Within PBE+D3(BJ), In<sub>3</sub>Se<sub>2</sub>S (space group Cm) is found to have a hole conductivity effective mass (directional harmonic mean) of 0.175 m0.
Within PET-OMat-S (machine-learned potential), a neutral germanium monovacancy (7-fold site) in ordered Pt<sub>2</sub>Ge<sub>1.5</sub>Si<sub>1.5</sub> (space group P-6m2) (vs. pure elements, 30 atoms/cell) is found to have an E<sub>form</sub> of 0.6 eV.
Within PBE, titanium-site tantalum (site 3 of 4) in TiSiC<sub>2</sub> (space group P3m1) (1 out of 12) (remark: doubtful) is found to have a M<sub>tot</sub> per cell of 0.000 Bohr magnetons and a maximum spin magnetic moment on a single atom of 0.000 Bohr magnetons.
the Zr<sub>2</sub>Rh(101) surface (space group I4/mcm) (slab thickness = 6.3 Å) was studied in PBEsol, where its surface energy equals 2.0 J m-2.
Ba2ZrHfO6 (space group P4/mmm) was studied in PBEsol, where its average electron effective mass equals 0.48 m0.
MnFeNi (space group P3m1) was studied in PBEsol, where its electronic density of states near the Fermi level (within about 0.2 eV) equals 1.292 states/eV per atom and its mean Fermi velocity ⟨v<sub>F</sub>⟩ equals 2.784 10⁵ m/s.
BaLaFe<sub>2</sub>O<sub>6</sub> (space group Fm-3m) was studied in LDA, where its magnetic moment equals 0.6 μB/atom.
the ordered Sn<sub>0.5</sub>Ge<sub>0.5</sub>O<sub>2</sub>(010) surface (space group Cmmm) (slab thickness = 13.1 Å) was studied in HSE06@PBE, where its ionization potential equals 8.8 eV.